Simulation summary

Crystal, Symmetry, Method, Result, expt.
Na2PdP2S6, C2/m, r²SCAN+rVV10, net magnetic moment 0.0 μB/atom, -
Sr19Sn5Te24, Pm, r²SCAN+rVV10, net magnetic moment 0.0 μB/atom, -
orthorhombic Li₂CuCoO₄, Imma, r²SCAN+U, density 5.05 g/cm³; energy above competing phases 16 meV/atom, -
tetragonal BiThN, P4/nmm, r²SCAN+rVV10, formation energy -1.4 eV/atom, -
triclinic TlTaI₂Cl₆, P1̄, DFT-HSE06, calculated least direct gap 2.15 eV; calculated band gap with spin-orbit coupling 1.88 eV, -
rhombohedral Li₂CuAl, R3̄m, r²SCAN+rVV10, formation energy -0.1 eV/atom, -
tetragonal Ra₂SrBr₆, I4/mmm, r²SCAN+rVV10, lowest optical vibration 30 cm⁻¹; top vibration frequency 150 cm⁻¹, -
rhombohedral CuAu₃S₂, R3̄m, r²SCAN+rVV10, density-of-states mass of the electrons 0.44 mₑ; electron mass in the lightest direction 0.20 mₑ; electron mass in the heaviest direction 0.30 mₑ; electrons' distance to the next band at their edge 0.00 eV; density-of-states mass of the holes 2.08 mₑ; hole mass in the lightest direction 1.58 mₑ, -
monoclinic TlIn₃I₄, Pm, DFT-r2SCAN, net magnetic moment 0.0 μB/atom, -
hexagonal GaSiAsS, P6̄m2, r²SCAN+rVV10, net magnetic moment 0.0 μB/atom, -
cubic RbAu₂, Fd3̄m, DFT-r2SCAN, formation energy -0.2 eV/atom, -
Ni2Po2Cl, R-3m, DFT-r2SCAN, "lowest plasma frequency of any direction 1.09 eV; highest plasma frequency of any direction 4.23 eV; root-mean-square Fermi velocity 5.05 10⁵ m/s; resistivity times mean free path 20.5 10⁻¹⁶ Ω m²; resistivity times mean free path, along the best axis 14.2 10⁻¹⁶ Ω m²; resistivity times mean free path, along the worst axis 189.1 10⁻¹⁶ Ω m²", -
cubic Li₂AgSi, F4̄3m, DFT-r2SCAN, volume 14 Å³/atom, -
tetragonal Cu₂As, P4/nmm, PBEsol with the coupling to phonons, Sommerfeld coefficient γ 3.27 mJ/(mol K²), -
Ga4P4Se3S13, P1, HSE06+D3, calculated band gap 3.0 eV, -
cubic Na₂LiPdH₆, Fm3̄m, DFT-r2SCAN, formation energy -0.2 eV/atom, -
Li2MgIn2, P4/mbm, "r²SCAN, from the optical spectrum", plasma energy of the free electrons 5.59 eV, -
rhombohedral SbBr₃, R3̄, DFT-HSE06, calculated least direct gap 3.37 eV; calculated band gap with spin-orbit coupling 3.20 eV, -
hexagonal HfZr₂S, P6̄m2, PET-OMAD, rise of pressure for each kelvin at fixed volume and 300 K by a learned potential 2.10 MPa/K, -
monoclinic LiAlF₄, P2₁/c, DFT-r2SCAN, net magnetic moment 0.0 μB/atom, -
NaAlI4, I41/a, r²SCAN+rVV10, formation energy -1.0 eV/atom, -
orthorhombic InGa₂AlSb₄, Pmn2₁, r²SCAN+rVV10, density-of-states mass of the electrons 0.24 mₑ; electron mass in the lightest direction 0.09 mₑ; electron mass in the heaviest direction 0.59 mₑ; electrons' distance to the next band at their edge 0.02 eV; density-of-states mass of the holes 0.46 mₑ; hole mass in the lightest direction 0.14 mₑ, -
trigonal Pt₂InSb, P3̄m1, DFT-r2SCAN, net magnetic moment 0.0 μB/atom, -
cubic Ta₄C₃, Pm3̄m, DFT-r2SCAN, formation energy -0.5 eV/atom, -
orthorhombic IBr, Cmcm, HSE06+D3, formation energy -0.1 eV/atom, IBr (Cmc21): formation enthalpy = -2.5 kcal/mol (298 K)
rhombohedral Ra₂Cd₆As₅, R3̄m, r²SCAN+rVV10, width of the hyperbolic range of photon energy 0.45 eV; chroma C* 5; lightness L* 68; redness a* -2; yellowness b* -5; least plasma energy over polarisations 0.53 eV, -
cubic LiSbSe₂, Fd3̄m, DFT-r2SCAN, volume 23 Å³/atom, -
monoclinic CsTlBi₂S₄, P2/m, DFT-r2SCAN, greatest mass of either carrier in any direction 0.65 mₑ, -
hexagonal HfReSi, P6̄2m, DFT-r2SCAN, share of sunlight that a flat surface absorbs 52 %; plasmonic quality −ε1/ε2 at 800 nm 0.00; reflectance at 800 nm 46 %; transmittance of daylight through a film 10 nm thick 16 %, -
orthorhombic BaCdC₈, Pmmm, DFT-r2SCAN, density 4.57 g/cm³; cohesive energy 6.42 eV/atom; states at Fermi level 0.239 per eV per atom, -
tetragonal AcNbO₄, I4₁/a, DFT-r2SCAN, net magnetic moment 0.0 μB/atom, -
monoclinic Rb₂Ca₂TeO₆, C2/m, DFT-r2SCAN, net magnetic moment 0.0 μB/atom, -